Calculated properties

Q: What does HSE06 (partly with r2SCAN force constants) + T-matrix and Boltzmann transport give for Ni on C's site in C [Fd-3m] (charge +1, 1 unpaired electron, no free-carrier scattering, 1e20 defects/cm³, 300 K, relaxation-time approximation) (remark: the same calculation in r2SCAN missed its lab check on dopants that give free carriers; leaves out scattering by the defect's spin or reorientation; rough, as its spin state depends on the k-points; rough, as a distortion around the defect is nearly unstable)?
A: The phonon frequency (below which 50% of the heat is carried) is 17 THz and the phonon mean free path (below which 50% of the heat is carried) is 74 nm.

Q: What does r2SCAN + T-matrix and Boltzmann transport give for P on C's site in 4H-SiC [P63mc] (4H polytype, quasi-cubic (k) C site, charge +1, no free-carrier scattering, 1e20 defects/cm³, 300 K, relaxation-time approximation) (remark: this method missed its lab check on dopants that give free carriers; the defect's scattering is probably a little low)?
A: The phonon frequency (below which 50% of the heat is carried) is 3.9 THz and the phonon mean free path (below which 50% of the heat is carried) is 1000 nm.

Q: What does r2SCAN + T-matrix and Boltzmann transport give for C on N's site in wurtzite AlN [P63mc] (neutral, 1 unpaired electron, 1e20 defects/cm³, 300 K, relaxation-time approximation) (remark: this method missed its lab check; leaves out scattering by the defect's spin or reorientation)?
A: The phonon frequency (below which 50% of the heat is carried) is 7.3 THz and the phonon mean free path (below which 50% of the heat is carried) is 54 nm.

Task: estimate the PBEsol (partly with r2SCAN force constants) + T-matrix and Boltzmann transport result for C_{Ga} in cubic AsGa (defect charge +1, conc. 1E20 cm-3, temp. 300 K, relaxation-time approx., w/o free-carrier scattering) (remark: the same calculation in r2SCAN missed its lab check on dopants that give free carriers; the defect's scattering is probably a little low).
Answer: phonon frequency (below which 50% of the heat is carried) 1.4 THz and phonon mean free path (below which 50% of the heat is carried) 280 nm

Q: What does r2SCAN + T-matrix and Boltzmann transport give for H_{N} in wurtzite GaN (q = 0, H displaced into an interstitial–vacancy-like geometry, n_def = 1 × 10²⁰ cm⁻³, T = 300 K, BTE-RTA) (remark: this method missed its lab check)?
A: The phonon frequency (below which 50% of the heat is carried) is 2.2 THz and the phonon mean free path (below which 50% of the heat is carried) is 150 nm.